First-principles data

Within PBEsol+DMFT, Fe8Li3ZnGe4 (I4/mmm) is found to have a maximum dynamically screened moment of a d shell in the paramagnetic state of 1.340 Bohr magnetons, an instantaneous d-shell moment (maximum over sites) of 2.079 Bohr magnetons and a m*/m_band of 3.315.